DFT results

crystal	system	method	remark	¹³C Fermi contact term a [MHz]	¹³C anisotropic hyperfine parameter b (A∥ = a + 2b) [MHz]
4H-SiC	selenium-on-carbon substitution (Se(C)), 4H polytype, charge +1, spin 1/2, on the hexagonal site of C, about Cs symmetry, nucleus: C with 4 Si at 1.84 to 1.89 Å, 1.84 Å from the atom with the most spin, mean of 2 alike	r2SCAN on HSE06 geometries	in a test radical the isotropic part was over 25% off the all-electron value	24.5	1.93